AlLuLa₂O₆ (space group C2/m, monoclinic); DFT (PBEsol); formation energy -3.5 eV/atom
FeCrAs₂ (space group Pmc2₁, orthorhombic); SevenNet-l3i5 (machine-learned potential) (remark: doubtful: it relaxed to a cell whose proportions differ from the given one's by over 8%); formation energy -0.2 eV/atom
MoTi (space group Cmmm, orthorhombic); DFT (LDA); formation energy -0.1 eV/atom
InAlSc₂N₄ (space group Cmmm, orthorhombic); SevenNet-l3i5 (machine-learned potential); formation energy -1.1 eV/atom
SnCuAg₂ (space group Pmn2₁, orthorhombic); PET-MAD-S 1.6 (machine-learned potential); formation energy 0.1 eV/atom
Se₃S (space group Im-3m, cubic); PET-OMat-S (machine-learned potential); formation energy 0.3 eV/atom
GaSc2InO6 (space group R3); optB88-vdW; formation energy -3.0 eV/atom
BiIn₂Ni₆Sb (space group Pmm2, orthorhombic); SevenNet-l3i5 (machine-learned potential); formation energy 0.0 eV/atom
schiavinatoite (BNbO₄); DFT (PBEsol); formation energy -2.7 eV/atom
Ni₃Ru₂Si₁₀ (space group Immm, orthorhombic); SCAN (remark: doubtful: it includes the strain energy of another functional's geometry); formation energy -0.4 eV/atom
AlScYN₃ (space group C2/c, monoclinic); DFT (PBE); formation energy -1.4 eV/atom
Mg₂Cs₂Cl₃I₃ (space group Pm, monoclinic); MACE-MPA-0 (machine-learned potential); formation energy -1.7 eV/atom